Crystal  Symmetry  System  Functional  Remark  Result
SrMg2Au  Cmcm  (110) surface, 8.2 Å film  MACE-MPA-0 (machine-learned potential)  -  surface energy γ 0.63 J m⁻²
La₂Au₃Cu  No. 25  neutral La on the Au site (La_Au) (next to 3 Au), 24-atom cell, from the pure elements  PBEsol  -  energy of formation 1.57 eV
HfTiTe4  P2/m  -  r2SCAN+D3(BJ)  doubtful  electronic density of states near the Fermi level (within about 0.4 eV) 0.349 states/eV per atom
CaAu₈Al₄  No. 12  In replacing Al (In_Al), 1 in 8  PBEsol  -  energy of substitution 0.94 eV